DFT results

α-cobalt (space group P6₃/mmc) (+3.6% isotropic strain within the (0001) plane) was studied in SevenNet-0 (machine-learned potential), where its strain energy Es equals 22.21 meV per atom and its average in-plane normal stress (+ tensile, − compressive) equals 9.307 GPa.

trigonal CdZn₃S₃Se (space group P3m1) (+4.5% (0001) biaxial strain, out-of-plane dimension fixed) was studied in DFT-PBEsol, where its strain energy Es equals 37.00 meV per atom and its average in-plane normal stress (+ tensile, − compressive) equals 5.820 GPa.

monoclinic TaNb₅Mo₆Al₄ (space group C2) (-1.2% isotropic strain within the (001) plane) was studied in DFT-r2SCAN, where its strain energy Es equals 6.773 meV per atom and its average in-plane normal stress (+ tensile, − compressive) equals -5.377 GPa.

tetragonal InGa₂Al₂As₅ (space group I4̄m2) (+3% isotropic strain within the (001) plane) was studied in DFT-PBEsol, where its strain energy Es equals 12.25 meV per atom and its average in-plane normal stress (+ tensile, − compressive) equals 2.721 GPa.

Within SevenNet-0 (machine-learned potential), tetragonal La₂NiIn₅Ga₅ (space group I4̄m2) (+1.6% isotropic strain within the (001) plane) is found to have a strain energy Es of 2.350 meV per atom and an average in-plane normal stress (+ tensile, − compressive) of 0.988 GPa.

A two-dimensional crystal of ordered W₀.₅Mo₀.₅S₂ (biaxially strained in plane by -0.5%) was studied in GFN1-xTB (tight binding), where its strain energy Es equals 0.578 meV per atom and its mean normal membrane stress (tension positive) equals -0.627 N/m.

Within PET-OMat-S (machine-learned potential), Fe2GeS4 (space group Fd-3m) (+0.8% biaxial strain in the (001) plane) is found to have a strain energy Es of 1.247 meV per atom and an average in-plane normal stress (+ tensile, − compressive) of 1.538 GPa.

trigonal MgCd₂PAs (space group P3m1) (uniaxially strained by +1.2% along [112̄0]) was studied in MACE-MPA-0 (machine-learned potential), where its strain energy Es equals 0.228 meV per atom and its uniaxial tensile stress (negative in compression) equals 0.299 GPa.

monoclinic HfZrSn₂Se₈ (space group C2) (-3% (010) biaxial strain, out-of-plane dimension fixed) was studied in PET-MAD-S 1.6+D3(BJ) (machine-learned potential), where its strain energy Es equals 5.856 meV per atom and its average in-plane normal stress (+ tensile, − compressive) equals -1.094 GPa.

monoclinic Co₄Ni₄Si₃Ge (space group Pm) (uniaxially strained by +2% along [010]) was studied in PET-OMat-S (machine-learned potential), where its strain energy Es equals 3.135 meV per atom and its uniaxial tensile stress (negative in compression) equals 4.583 GPa.

cubic V₆SiAs (space group Pm3̄) (uniaxial [001] strain of -1.5%, laterally clamped) was studied in PET-OMAD-S (machine-learned potential), where its strain energy Es equals 2.982 meV per atom and its uniaxial tensile stress (negative in compression) equals -5.169 GPa.

orthorhombic YAgSTe (space group Pmm2) (-2% isotropic strain within the (001) plane) was studied in DFT (LDA), where its strain energy Es equals 6.386 meV per atom and its average in-plane normal stress (+ tensile, − compressive) equals -2.182 GPa.

trigonal In₃GaSe₃S (space group P3m1) (-2.4% isotropic strain within the (0001) plane) was studied in PET-OMAD-S+D3(BJ) (machine-learned potential), where its strain energy Es equals 9.034 meV per atom and its average in-plane normal stress (+ tensile, − compressive) equals -2.450 GPa.

Within DFT-PBEsol, monoclinic ordered Sn₀.₄Ge₀.₆Se (space group C2/m) (+2% isotropic strain within the (001) plane) is found to have a strain energy Es of 6.414 meV per atom and an average in-plane normal stress (+ tensile, − compressive) of 2.214 GPa.

Within PET-OMat-S (machine-learned potential), rhombohedral PtCo₃SnS₂ (space group R3̄m) (uniaxially strained by +1.6% along [0001]) is found to have a strain energy Es of 1.757 meV per atom and a uniaxial tensile stress (negative in compression) of 2.356 GPa.

trigonal Ga₂AlSb₃ (space group P3m1) (-1.6% isotropic strain within the (0001) plane) was studied in DFT-PBE, where its strain energy Es equals 5.819 meV per atom and its average in-plane normal stress (+ tensile, − compressive) equals -1.921 GPa.

orthorhombic Mn₂Fe₃Ni₇ (space group Fmmm) (+1% (001) biaxial strain, out-of-plane dimension fixed) was studied in MACE-MPA-0 (machine-learned potential), where its strain energy Es equals 3.101 meV per atom and its average in-plane normal stress (+ tensile, − compressive) equals 4.257 GPa.

Within DFT-PBE, trigonal ordered Mg₀.₅Zn₀.₅O (space group P3m1) (+1.5% isotropic strain within the (112̄0) plane) is found to have a strain energy Es of 3.035 meV per atom and an average in-plane normal stress (+ tensile, − compressive) of 2.726 GPa.

Within PET-OMAD-S (machine-learned potential), orthorhombic ordered W₀.₇₅Mo₀.₂₅O₃ (space group Pmm2) (uniaxially strained by +2.4% along [010]) is found to have a strain energy Es of 4.947 meV per atom and a uniaxial tensile stress (negative in compression) of 4.841 GPa.

Within PET-MAD-S 1.6+D3(BJ) (machine-learned potential), tetragonal Mg₂SO (space group P4/mmm) (-0.5% isotropic strain within the (001) plane) is found to have a strain energy Es of 0.518 meV per atom and an average in-plane normal stress (+ tensile, − compressive) of -1.210 GPa.

rhombohedral Fe₃GaBi (space group R3̄m) (-0.8% isotropic strain within the (0001) plane) was studied in PET-OMat-S (machine-learned potential), where its strain energy Es equals 1.217 meV per atom and its average in-plane normal stress (+ tensile, − compressive) equals -1.612 GPa.

Within SevenNet-0 (machine-learned potential), MnPtGa (space group P63/mmc) (-1.6% biaxial strain in the (0001) plane) is found to have a strain energy Es of 5.986 meV per atom and an average in-plane normal stress (+ tensile, − compressive) of -4.144 GPa.

orthorhombic HfSn₂GeO₈ (space group Cmm2) (uniaxial [100] strain of +3%, laterally clamped) was studied in DFT (LDA) (remark: doubtful), where its strain energy Es equals 12.41 meV per atom.

monoclinic OsSbS (space group P2₁/c) (uniaxially strained by +1.5% along [100]) was studied in SevenNet-l3i5 (machine-learned potential), where its strain energy Es equals 1.461 meV per atom and its uniaxial tensile stress (negative in compression) equals 1.651 GPa.